tetragonal Ga2InTe4 (I-42m, #121); AM05 (remark: doubtful: it includes the strain energy of another functional's geometry); formation energy: -0.2 eV/atom
rhombohedral Ba4SSe3 (R-3m, #166); HSE06; formation energy: -2.3 eV/atom
trigonal C3Mo4N5Ti4 (P3m1, #156); LDA (remark: doubtful: it includes the strain energy of another functional's geometry); formation energy: -1.0 eV/atom
orthorhombic GeNi2SiTi2 (Pmc2_1, #26); HSE06 (remark: doubtful: it includes the strain energy of another functional's geometry); formation energy: -0.8 eV/atom
orthorhombic CCo4N (Fdd2, #43); LAK (remark: doubtful: it includes the strain energy of another functional's geometry); formation energy: 0.5 eV/atom
orthorhombic O3Sr (Aea2, #41); LDA (remark: doubtful: it includes the strain energy of another functional's geometry); formation energy: -1.7 eV/atom
tetragonal Au2Si2Th (I4/mmm, #139); LDA; formation energy: -0.6 eV/atom
Nb2AgF12 (P-1); rev-vdW-DF2; formation energy: -2.8 eV/atom
orthorhombic HfNi5RuZn (Amm2, #38); MACE-MPA-0 (machine-learned potential); formation energy: -0.2 eV/atom
cubic Ru2VZn (Fm-3m, #225); r²SCAN+SOC (remark: doubtful: it includes the strain energy of another functional's geometry); formation energy: -0.3 eV/atom
tetragonal Ag2Al6Co6CuIr (I4mm, #107); r2SCAN; formation energy: -0.1 eV/atom
monoclinic CuHg2Mg15Rh3 (C2/m, #12); PET-OMAD-S (machine-learned potential); formation energy: -0.2 eV/atom
Ti2InN (P63/mmc); LDA (remark: doubtful: it includes the strain energy of another functional's geometry); formation energy: -1.4 eV/atom
SrAgO2 (C2/m); r²SCAN+rVV10; formation energy: -1.7 eV/atom
orthorhombic AgSScSe2Sr (Cmcm, #63); BLYP; formation energy: -1.5 eV/atom
tetragonal AgAlSiTe4 (I-4, #82); MACE-MPA-0 (machine-learned potential); formation energy: -0.3 eV/atom